Computed values

DFT (r2SCAN) predicts that CuMnSeI (space group I2_12_12_1) has a magnetic moment of 0.00 μB per atom.
HSEsol predicts that ordered K1.5Na0.5S (space group P4/nmm) has a magnetic moment of 0.00 μB per atom.